Formula  Space group  System  experiment  Method  Result
Ac<sub>2</sub>CuO<sub>4</sub>  I4/mmm, tetragonal  -  -  DFT (r2SCAN)  largest atomic moment 0.47 μB; magnetisation 0.00 T; lead of parallel spins over the best other order -37 meV per magnetic atom
Co<sub>17</sub>Ni<sub>12</sub>  I-43m, cubic  -  -  DFT (r2SCAN)  volume 11 Å³/atom
LaTaO4  Pbcn  -  -  DFT (r2SCAN)  magnetic moment 0.0 μB/atom
K3SrCaY3Mn4O16  P-1  -  -  DFT (r2SCAN)  density 4.71 g/cm³; energy above competing phases 30 meV/atom; cohesive energy 5.45 eV/atom
SrPdO<sub>3</sub>  Pnma, orthorhombic  -  -  DFT (r2SCAN)  formation energy -1.6 eV/atom
Ag2 Cu1 Ta1 Te4  P-42m  point defect H_i  -  r2SCAN, against HSE06's band edges  defect's donor level, below the conduction-band bottom 1.32 eV; defect's acceptor level, above the valence-band top 0.85 eV; defect's deepest level, from the nearer band edge 0.85 eV; formation energy of interstitial H⁺ at the valence-band top 1.41 eV
La<sub>5</sub>Th<sub>3</sub>Ge<sub>6</sub>  R3, rhombohedral  -  -  DFT (r2SCAN)  formation energy -0.9 eV/atom
ScZr2O4N  Cmcm  -  -  DFT (r2SCAN)  magnetic moment 0.0 μB/atom
CsLaMgTe3  Cmcm  Li on Mg's site  -  the study of a defect (r2SCAN, against HSE06's band edges, with one trapped carrier's self-interaction removed)  defect's formation energy in mid-gap, under the growth that favours it 0.07 eV; peak energy of the acceptor's emission 1.39 eV
U<sub>3</sub>Ir<sub>3</sub>Sb<sub>4</sub>  I-43d, cubic  face: (1 0 0)  -  PET-OMat, on slabs that it relaxed and DFT didn't  mean surface energy of the equilibrium shape, from slabs that a learned potential alone relaxed 1.03 J/m²; share of the equilibrium shape on its main form of face, from slabs that a learned potential alone relaxed 65 %; flatness of the equilibrium shape, from slabs that a learned potential alone relaxed 1; elongation of the equilibrium shape, from slabs that a learned potential alone relaxed 1; sphericity of the equilibrium shape, from slabs that a learned potential alone relaxed 0.97; share of the equilibrium shape on {100}, from slabs that a learned potential alone relaxed 0.00 %
ZrGa<sub>2</sub>Al  P4/mmm, tetragonal  (111) face  -  DFT (r2SCAN)  surface energy 0.8 J/m2
AlSCl<sub>7</sub>  Pc, monoclinic  Be-for-Al substitution (Be<sub>Al</sub>)  -  the study of a defect (r2SCAN+rVV10, against HSE06's band edges)  defect's formation energy in mid-gap, under the growth that favours it 0.85 eV
BaHf<sub>3</sub>Ti<sub>6</sub>C<sub>6</sub>O<sub>6</sub>  C2/m, monoclinic  (001) face  -  DFT (r2SCAN)  surface energy 0.7 J/m2
CrSi<sub>2</sub>  I4/mmm, tetragonal  -  CrSi2 (C40, P6222): density 4910 kg/m³, or 4.91 g/cm³  DFT (LDA)  density 5.27 g/cm³; energy above competing phases -156 meV/atom; states at Fermi level 0.10 per eV per atom
Ti<sub>3</sub>W<sub>2</sub>Si<sub>3</sub>O  P6<sub>3</sub>/mcm, hexagonal  -  -  DFT (r2SCAN)  bulk modulus 222 GPa
Bi4As2Se3  P-3m1  -  -  hybrid DFT (HSE06)  calculated band gap 0.6 eV
La2Hf3O9  P-3c1  -  -  DFT (r2SCAN)  formation energy -3.8 eV/atom
Mg<sub>2</sub>PN<sub>3</sub>  Cc, monoclinic  (010) face  -  DFT (r2SCAN)  ionization potential 5.5 eV
MgWN2  R3m  -  -  a fit to the RPA's screening (on r2SCAN's bands)  inverse range of the screening 1.49 Å⁻¹
Bi2Sb4O13  C2/c  -  -  DFT (r2SCAN)  formation energy -1.4 eV/atom
Mg<sub>2</sub>PtGa  P6<sub>3</sub>/mmc, hexagonal  -  -  DFT (r2SCAN)  density 7.35 g/cm³; energy above competing phases -77 meV/atom; cohesive energy 3.69 eV/atom; states at Fermi level 0.26 per eV per atom
Y<sub>4</sub>MnS<sub>7</sub>  Cm, monoclinic  -  -  r2SCAN+rVV10  volume 22 Å³/atom
Hf2Zr4Pb2SnC4  P3m1  -  -  DFT (r2SCAN)  elongation of the equilibrium shape 1; flatness of the equilibrium shape 2.64; share of the equilibrium shape on its main form of face 59 %; mean surface energy of the equilibrium shape 0.97 J/m²; formation energy of a 5 nm particle -0.647 eV per atom; sphericity of the equilibrium shape 0.74
Cs<sub>3</sub>ZnBr<sub>5</sub>  I4/mcm, tetragonal  -  -  DFT (r2SCAN)  density 4.02 g/cm³; energy above competing phases -4 meV/atom; cohesive energy 2.90 eV/atom